Computed values

- amorphous InGaZnO4 of low density (5.24 g/cm³), O atom (bonded to 2 In and 1 Ga; to 3 In and 1 Ga without the defect; 3.14 Å from the defect) at an O vacancy holding one H (charge -1; as H on metal; the missing O was bonded to 1 In, 2 Ga and 1 Zn; nearest metals Zn at 1.6 Å, In at 2.0 Å, Ga at 2.3 Å, In at 3.2 Å and Ga at 3.4 Å): LAK on r2SCAN geometries (remark: such values missed their lab check; a learned potential made the glass; it may ionize in a larger cell; metals trap two of the electrons, and in HSE06 such forms are almost never as stable as charge +1) quadrupole coupling C_Q of ¹⁷O 4.21 MHz